First-principles data

Compound  Space group  Case  Method  Remark  Result
A-type La$_{2}$O$_{3}$  -  substitutional Al impurity at the La site, charge -1, Cs but nearly C3v symmetry, local vibrational mode: the 3rd highest of 4, mostly of atoms other than the defect's Al  r²SCAN  its lab check passed, but had no case like this  ω$_{harm}$ 664 cm-1
zinc-blende CdTe  F-43m  Cr on Cd's site  r²SCAN+rVV10  -  chromium Bader net charge at a total defect charge of +1 1.02 e; chromium Bader net charge at a total defect charge of 0 0.94 e; chromium Bader net charge at a total defect charge of -1 0.72 e
hydroxylated α-Al$_{2}$O$_{3}$(0001) (15.3 bridging OH/nm²)  -  C atom (in a molecule with no bond to the surface; bonded to 3 H and Hf) of intact adsorbed Hf(MeCp)2Me(OMe), surface coverage 0.73 nm⁻²  PBEsol ΔSCF on r²SCAN+rVV10 geometries  not checked against measurements  core-level C 1s binding-energy shift (relative to C bonded to 3 H and Hf in gaseous Hf(MeCp)2Me(OMe)) -0.58 eV
the gas-phase protolysis RuF5 + HBr → RuBrF4 + HF  -  -  transition-state theory with Eckart tunneling on PW6B95-D3(BJ)//ωB97X-D3(BJ)  the same calculation in ωB97M-V missed its lab check on rates; in ωB97M-V at 300 °C it's limited by collisions, so only an upper bound; overstated, as the saddle lies below the reactants  log10 of the bimolecular rate constant in cm³/(molecule·s) at 100 °C (high-pressure limit) -9.5; log10 of the bimolecular rate constant in cm³/(molecule·s) at 200 °C (high-pressure limit) -9.5; log10 of the bimolecular rate constant in cm³/(molecule·s) at 300 °C (high-pressure limit) -9.5; log10 of the bimolecular rate constant in cm³/(molecule·s) at 400 °C (high-pressure limit) -9.6
zircon-type HfSiO$_{4}$  -  complex formed by a substitutional Y impurity at the Hf site and a substitutional Y impurity at the Hf site, charge 0, spin 1, about C2h symmetry, nucleus: O with 1 Si at 1.60 Å and 2 Hf at 2.13 to 2.29 Å, 2.67 Å from the atom with the most spin, mean of 4 alike  r²SCAN on HSE06 geometries  in a test radical the isotropic part was over 25% off the all-electron value  ¹⁷O A$_{iso}$ -2.60 MHz; electron–nuclear dipolar coupling constant T for ¹⁷O (A∥ = A$_{iso}$ + 2T) -4.81 MHz
Ge–Si bond oxidation reaction between GeH(SiH$_{3}$)(OH)-SiH$_{3}$ (cluster representation of SiGe) and the aqueous H$_{2}$O$_{2}$/NH$_{3}$ system  -  microsolvated by 3 additional waters, 1 M etchant with its components preassociated, oxidation via a stepwise route  ωB97M-V/SMD//B3LYP-D4  this method missed its lab check; ωB97M-V's barriers for Ge and SiGe are far above those from measured etch rates  ΔG‡ component at 25 °C from the electronic energy in vacuum 1.6 kJ mol⁻¹; implicit solvation contribution to the free energy barrier at 25 °C -0.4 kJ mol⁻¹; zero-point correction to the Gibbs free energy barrier at 25 °C 7.5 kJ mol⁻¹; thermal enthalpy term ΔH‡_therm of the Gibbs energy of activation at 25 °C -1.2 kJ mol⁻¹; −TΔS‡ at 25 °C 58.3 kJ mol⁻¹
Ta$_{4}$N$_{3}$  I4/mmm  Pt interstitial, ordered-vacancy NaCl-type structure  optB86b-vdW on r²SCAN geometries  not checked against measurements  E$_{sol}$(Pt) vs. bulk Pt 4.40 eV
oxygen vacancy near the a-SiO$_{2}$/β-Ga$_{2}$O$_{3}$(010) interface  -  5.8 Å into the amorphous SiO2 from interface 1, at a site bonded to 2 Si, Fermi level at the VBM of β-Ga2O3, against O2 molecules  r²SCAN  one site in one model; not checked against measurements  defect formation energy in charge state +1 4.66 eV; defect formation energy in charge state 0 5.60 eV
Al at the Si site near the SiO$_{2}$-on-Al$_{0.25}$Ga$_{0.75}$N polar-face interfaces  -  5.9 Å into the a-SiO$_{2}$ layer from interface 1 with the (0001) metal face of Al$_{0.25}$Ga$_{0.75}$N, bonded to 4 O  TASK  one site in one model; shallow levels aren't counted  defect charge q stable over the whole Al$_{0.25}$Ga$_{0.75}$N bandgap -1 e
Ge(100)-2×1 with the dangling bond of every dimer atom saturated by one Br  -  etch step (*Ge)2(*GeBr)GeBr + H2O(g) → (*Ge)2(*GeBr)Ge(OH) + HBr(g) (H2O replacing Br), simulation cell of 1.28 nm²  r²SCAN+rVV10  -  final-state length of the newly formed Ge–O bond 1.78 Å
hydroxylated α-cristobalite SiO$_{2}$(101) (single silanols, 4.9 OH/nm²)  -  band of the antisymmetric deformation of CH3 bonded to N (12 modes per cell) at the reacting site after the step O-H* + HfCp(NMe2)3 → O-Hf(NMe2)3* + CpH, in-plane cell area of 1.6 nm²  PBEsol  such values missed their lab check in r2SCAN+rVV10; the product may have lower forms  intensity-weighted average harmonic wavenumber 1412 cm-1
hydroxylated m-HfO$_{2}$(-111) termination (per nm²: 2.3 terminal OH, 2.3 μ-OH, 2.3 H$_{2}$O)  -  surface Hf atom (bonded to 7 O; 2.0 Å below the adsorbate-free surface's top heavy atom) beside reacted HF (split into F (on Hf) and H (on O)), surface coverage 0.76 nm⁻²  r²SCAN ΔSCF on r²SCAN+rVV10 geometries  its lab check passed, but had no case like this; other products may be lower; less sure for a transition metal in a compound  Hf 4f7/2 binding energy shift relative to the substrate peak 0.27 eV; Hf 4f7/2 CLS in the initial-state approximation, relative to the substrate peak 0.11 eV; Hf 4f7/2 final-state shift vs. the substrate line 0.16 eV